First-principles data

orthorhombic Ni2ZrSc (Amm2, orthorhombic) was studied in r²SCAN, where its Zr quadrupolar coupling magnitude equals 8.90 MHz and its highest-frequency Zr NQR line equals 2.67 MHz.
Li4Sc3InS8 (R-3m) was studied in r²SCAN, where its In quadrupolar coupling magnitude equals 4.47 MHz and its highest-frequency In NQR line equals 0.744 MHz.